Formula  Symmetry  System  Theory  Remark  Result
α-arsenic triselenide  -  magnesium in an interstitial position  r2SCAN+rVV10  -  Bader charge on Mg for defect charge state q = +2 1.66 e; Bader charge on Mg for defect charge state q = +1 1.66 e; Bader charge on Mg for defect charge state q = 0 1.66 e
cubic SrTiO3  Pm-3m  Mg on Sr's site  r²SCAN  -  Bader charge on Mg for defect charge state q = +2 1.78 e; Bader charge on Mg for defect charge state q = 0 1.77 e
clean (10-10) surface of GaN strained in-plane by −3.0%  -  neutral Mg atom on Ga's site, 1.24 nm² slab cell  r2SCAN+rVV10  -  Bader charge of the Mg atom (in the top atomic layer) 1.71 e; Bader charge of the Mg atom (in the second atomic layer) 1.69 e; Bader charge of the Mg atom (in the third atomic layer) 1.69 e; Bader charge of the Mg atom (in the fourth atomic layer) 1.69 e; Bader charge of the Mg atom (in the sixth atomic layer) 1.69 e
CuAu-ordered Ga0.5Al0.5As  P-4m2, tetragonal  magnesium replacing gallium, ordered alloy  r²SCAN  -  Bader charge on Mg for defect charge state q = -1 1.60 e
MgCl2 (10-14)  -  top Mg atom (originally bonded to 5 Cl) carrying 1 OCH3 (the surface has 1 Cl fewer), lateral cell area of 1.56 nm²  r2SCAN+rVV10  -  Bader charge on Mg 1.74 e; total ligand charge from Bader analysis -0.90 e; displacement of the Mg atom away from the surface -0.09 angstrom; length of the shortest bond between Mg and a surface atom 2.38 angstrom; number of bonds still linking the Mg atom to the surface 4
bare MgO(100)  -  top Mg atom (originally bonded to 5 O) carrying 1 Me2amd (the surface has 1 H on its O atoms; Me2amd = N,N'-dimethylacetamidinate), 1.41 nm² cell  r2SCAN+rVV10  a state may be metastable  Bader charge on Mg 1.75 e; total ligand charge from Bader analysis -0.85 e; displacement of the Mg atom away from the surface 0.20 angstrom; length of the shortest bond between Mg and a surface atom 2.05 angstrom; number of bonds still linking the Mg atom to the surface 5
ferroelectric orthorhombic hafnium oxide  -  magnesium replacing hafnium  r²SCAN  -  Bader charge on Mg for defect charge state q = 0 1.77 e; Bader charge on Mg for defect charge state q = -2 1.78 e